Simulation summary

Ta at the coincidence interface of Cu(111) with Ta-terminated trigonal Ta2N(0001) (solute substitution for Cu at a distance of 3.2 Å from the interface plane, one solute per 0.72 nm², 13:9 surface-cell coincidence, 13.9° rotation, strain on Ta2N -1.2% and -1.2%) was studied in r2SCAN meta-GGA (remark: not checked against measurements; an idealized interface, with no sites tried inside the Ta2N), where its segregation energy from a substitutional site in bulk Cu (negative if bound) equals -0.29 eV.